## PbZr0.5Ti0.5O3(001) thin-film capacitor (polar tetragonal P4mm phase) with Rh-terminated RhAl(001) electrodes at zero bias (short circuit), 16 cation planes thick, ending in (Zr,Ti)O2 below and PbO above, ordered alloy, CsCl-type RhAl strained to fit the film, abrupt single-domain model
LDA on r²SCAN+rVV10 geometries results
remark: not checked against measurements; the electrode is strained by up to 5.2%; a band edge is near the Fermi level in r2SCAN+rVV10, so carriers may spill into the film; such voltages were far off in lab checks, mostly with the wrong sign
built-in voltage (top electron barrier minus bottom, at zero displacement field): 0.60 V

## orthorhombic (Pca2_1) Hf0.5Zr0.5O2(001) ferroelectric capacitor with Ti-terminated TiN(111) electrodes at zero bias, 8 cation planes thick, ordered alloy, rock-salt TiN strained to fit the film, abrupt single-domain model, polarization counted from cubic fluorite, with Hf in place of all the outermost cations at its top interface
RPBE on r²SCAN+rVV10 geometries results
remark: not checked against measurements; such voltages were far off in lab checks, mostly with the wrong sign
built-in voltage (top electron barrier minus bottom, at zero displacement field): 0.25 V

## MFM capacitor at V = 0 (film: Pca21 Hf0.5Zr0.5O2 (001), both electrodes: W (110)), 8 cation planes thick, ordered alloy, bcc W strained to fit the film, single domain, polarization counted from cubic fluorite, with Si in place of all the outermost cations at its top interface
LDA on r²SCAN+rVV10 geometries results
remark: not checked against measurements; an interface reacted; such voltages were far off in lab checks, mostly with the wrong sign
built-in voltage (top electron barrier minus bottom, at zero displacement field): -0.12 V

## MFM capacitor at V = 0 (film: Pca21 Hf0.5Zr0.5O2 (001), both electrodes: Mo (110)), 8 cation planes thick, ordered alloy, bcc Mo strained to fit the film, abrupt single-domain model, polarization counted from cubic fluorite, with V in place of all the outermost cations and 1/2 O added for each outermost cation at its top interface
LDA on r²SCAN+rVV10 geometries results
remark: not checked against measurements; sensitive to spin; such voltages were far off in lab checks, mostly with the wrong sign
built-in voltage (top electron barrier minus bottom, at zero displacement field): 0.68 V